Compound	Space group	Case	Method	Formation energy [eV]
monoclinic SbTe<sub>5</sub>	P2/m	Te<sub>Sb</sub><sup>0</sup> center, supercell of 48 atoms, under antimony-rich conditions	PET-MAD-S 1.6 (machine-learned potential)	0.27